First-principles data

Compound & Space group & System & Theory & Remark & ΔE$_f$ [eV/atom] & experiment \\
\hline
Ba1 S6 Sc2 Sr2 & I4mm, No. 107 & - & PET-MAD-S 1.6 (machine-learned potential) & - & -2.32 & - \\
Fe2 Ni3 & C2/m, No. 12 & - & MACE-MPA-0 (machine-learned potential) & - & -0.03 & - \\
Hf2 N4 V1 Zr1 & Cmmm, No. 65 & - & r²SCAN & doubtful: it includes the strain energy of another functional's geometry & -1.74 & - \\
Ba4 Nb2 O9 & P6$_3$/m, No. 176 & - & LAK & doubtful: it includes the strain energy of another functional's geometry & -3.22 & - \\
rhombohedral Bi2Se3 & R-3m & - & PBE+D4 & - & -0.40 & formation enthalpy = -33.45 kcal/mol (298 K, thermochemical measurement) \\
MgAl2 & P-3m1 & - & SevenNet-l3i5 (machine-learned potential) & - & 0.03 & - \\
NiCuAl3 & P3m1 & - & DFT-LDA & doubtful: it includes the strain energy of another functional's geometry & -0.45 & - \\
Al2 Ga1 In2 Sb5 & Cm, No. 8 & - & PET-OMAD-S (machine-learned potential) & - & -0.09 & - \\
Ge1 O12 Si4 Sn1 & C2, No. 5 & - & GGA-PBE & - & -2.26 & - \\
In2 Se1 Te1 & - & two-dimensional structure & r²SCAN & - & -0.55 & - \\
Bi1 Pt1 Sb1 & R3, No. 146 & - & r²SCAN & - & -0.39 & - \\
Bi4 Sb2 Te9 & C2/m, No. 12 & two-dimensional structure, thickness 1 layer & r2SCAN+D3(BJ) & - & -0.16 & - \\